crystal; case; functional; remark; result
amorphous In-Ga-Zn oxide (In:Ga:Zn = 2:3:1); "O atom (bonded to 3 In and 1 Ga; 3.60 Å from the defect) at interstitial H (charge +1; as a hydroxyl; nearest metals Ga at 2.5 Å, In at 2.7 Å, In at 2.9 Å, Zn at 3.1 Å and Ga at 3.1 Å)"; LAK on r²SCAN geometries; "such values missed their lab check; a learned potential made the glass"; NQCC C_Q for ¹⁷O -3.18 MHz
gaseous BMe2(acac)⁻; doublet, anion of: (acetylacetonato)dimethylborane; ωB97X-D3(BJ); -; sum of Hirshfeld atomic spin populations over the acac ligand 0.97
amorphous In-Ga-Zn oxide (In:Ga:Zn = 1:3:6); "Zn atom (with a share of the trapped electrons; neighbours O at 1.93, 2.04 and 2.06 Å; nearest metal Ga at 2.53 Å; 1.64 Å from the defect) at an O vacancy (charge 0; the missing O was bonded to 1 Ga and 3 Zn; nearest metals Ga at 1.6 Å, Zn at 1.6 Å, Zn at 2.1 Å, Zn at 2.4 Å and Ga at 3.4 Å)"; HSE06 on r²SCAN geometries; "such values missed their lab check; a learned potential made the glass"; "nuclear quadrupole coupling constant C_Q of ⁶⁷Zn 9.9 MHz; electric-field-gradient (EFG) asymmetry η 0.56"
threefold-coordinated Ga with a dangling bond, bonded to two As and one O, near the interface of Al₂O₃ on the cation-terminated In₀.₅Ga₀.₅As(001) surface; 0.5 Å into the In0.5Ga0.5As from interface 2, the lower cation-terminated (001) face of In0.5Ga0.5As against Al2O3, total charge 0, reaction: among the atoms of Ga-H + HCl, a step that breaks Ga-H, Al-O, Al-O and O-H and forms Ga-Cl, In-Cl and H-H; r²SCAN+rVV10; "one path at one site in one model; the start was held apart, and is no minimum; the path dips below its start; the start differs between HSE06 and r2SCAN; not checked against measurements"; ΔE = E_final − E_initial -1.82 eV